Simulation summary

Crystal, Symmetry, Functional, Result
LiGa3As2Se2, "P-4m2, tetragonal", r²SCAN+rVV10, total magnetic moment per atom 0.00 μB per atom
(110)-oriented ScHfSi2 surface, "Amm2, orthorhombic", r²SCAN, surface formation energy 1.51 J/m^2
SrRhO3, "Pnma, orthorhombic", r²SCAN, max. atomic moment 0.50 μB; J_s 0.19 T; abs(P(E_F)) 100 %; magnetic energy difference ΔE = E_other − E_FM (lowest-energy other order) 34 meV per magnetic atom
AgHgS, "C2/m, monoclinic", r²SCAN, formation energy -0.16 eV atom⁻¹